Simulation summary

half a monolayer of O in threefold-hollow sites on Mo(110), 2×1, band of the Mo-N stretch of NH2 bonded to Mo and N (mixed with the skeletal bend at NH bonded to two Mo and N; one mode per cell) at the reacting site after the step N2H4 → NHNH2* + H* (N2H4 dissociates at a bond to H), 1.1 nm² surface cell by r²SCAN+rVV10 (remark: not checked against measurements; the product may have lower forms) -> absolute IR intensity A per cell (E-field perpendicular to the surface) 0.0 km/mol